DFT (PBEsol) predicts that beta-cristobalite SiO2 in I-42d has a relative energy E$_{rel}$ (reference: P3121 structure) of -3.95 meV atom⁻¹.